r²SCAN+rVV10 run on substrate-free Hf0.5Zr0.5O2 film 6 cation layers thick, cut parallel to the (-111) plane of the monoclinic P21/c crystal, Hf and Zr in alternate planes, bare, doped with 2 Y for Hf and 1 O vacancy per 44 Å² cell, dopants in the outermost cation layer (remark: not checked against measurements) finished: average effective coordination number of Y = 5.45, mean yttrium bond length ⟨d⟩ = 2.253 Å, ⟨q_Bader⟩ of Y = 2.23 e, Y–Y NN distance = 3.50 Å, minimum distance r_min from Y to the O vacancy site = 2.13 Å, mean bond-vector change far from the dopant atoms = 0.00 Å
r²SCAN+rVV10 run on t-HfO2 (101) slab in vacuum (P42/nmc, 6 cation layers), indexed on a 3.6 × 3.6 × 5.2 Å cell, bare, doped with 1 Y for Hf and 1 interstitial H per 45 Å² cell, dopants in the outermost cation layer (remark: not checked against measurements; the doped film is only metastable) finished: average effective coordination number of Y = 6.8, mean yttrium bond length ⟨d⟩ = 2.314 Å, ⟨q_Bader⟩ of Y = 2.27 e, min. Y–H dist. = 3.11 Å, mean bond-vector change far from the dopant atoms = 0.01 Å